DFT results

r2SCAN+rVV10 run on orthorhombic WP2(111)/cubic Mo(111) junction finished: ideal work of separation (W_sep) = 3.98 J/m^2, minimum interfacial distance = 2.32 Å, CPD = 0.637 eV
r2SCAN+rVV10 run on hexagonal ZnS(0001)A/tetragonal TeO2(110) junction finished: ideal work of separation (W_sep) = 0.953 J/m^2, minimum interfacial distance = 1.89 Å, interface dipole Δ = -0.0346 eV
r2SCAN+rVV10 with HSE06 band edges run on Fm-3m Al(111) on P2/c YTaO4(001) (remark: this method failed a lab check: a barrier's change between two metals on one substrate) finished: n-type Schottky barrier = 0.877 eV, p-type Schottky barrier = 4.76 eV
r2SCAN meta-GGA run on La3AlO6 (Cmc21) finished: mean atomic volume = 16 Å³ per atom
r2SCAN+rVV10 run on Cd(0001)/LiCl(110) finished: interface distance d_int = 3.22 Å
r2SCAN+rVV10 with HSE06 band edges run on cubic Li3Sb(110) on a tetragonal CuGaSe2(110) substrate finished: valence band discontinuity ΔEv (positive if higher in Li3Sb) = 0.714 eV, conduction band discontinuity ΔEc (positive if higher in Li3Sb) = 0.379 eV
r2SCAN meta-GGA run on Ga/Ga2AsP(001) contact finished: areal energy density of the interface = 0.704 J/m^2
r2SCAN+rVV10 with HSE06 band edges run on orthorhombic LaOS(110) on a trigonal La2O3(01-11) substrate finished: valence band discontinuity ΔEv (positive if higher in LaOS) = 2.03 eV, conduction band discontinuity ΔEc (positive if higher in LaOS) = -0.727 eV